First-principles data

We ran r2SCAN on hcp Ru (10-12)[1-210] symmetric tilt grain boundary containing Nb (substituting on the most compressed Ru site, one solute atom per 0.69 nm²) (remark: this method missed its lab check) and found that its E_seg relative to a substitutional site in bulk Ru (negative if bound) is 0.06 eV.